First-principles data

formula  symmetry  case  functional  remark  maximum zone-center phonon frequency (no LO-TO splitting) [cm-1]
In2CTe  R-3m, #166  -  PET-OMAD-S (machine-learned potential)  without LO-TO splitting  275
Cd4SeTe3  P3m1, #156  -1% (0001) biaxial strain  bond-order (force field)  without LO-TO splitting  211
FeIr2Ni4Ge  P4/mmm, #123  -  GGA-PBE  without LO-TO splitting  263
wurtzite MgTe  P63mc  -1.2% biaxial strain in the (0001) plane  GGA-PBEsol  without LO-TO splitting  268